First-principles data

Formula, Symmetry, Functional, Enthalpy of formation [eV/atom]
SrRh2B2, Fddd, r2SCAN, -0.6
Ra3(O2)F4, P21/c, r2SCAN+rVV10, -3.4
rutile PdO2, -, HSE06, -0.2
ScHfSi, Pnma, PBE, -0.6
Tl4TiTe4, P21/c, r2SCAN+rVV10, -0.5
Sm3O4Br, Cmcm, PBE, -3.2
TaFeCoGe, F-43m, r2SCAN, -0.2
ordered FeSe0.5S1.5, P21, r2SCAN, -0.4
Cs2Rh2F13, P-1, r2SCAN, -1.9
NiCuSi, P63/mmc, r2SCAN, -0.3
rhombohedral perovskite BiAlO3, -, r2SCAN+D4, -2.3
GdIr, Pm-3m, r2SCAN, -0.8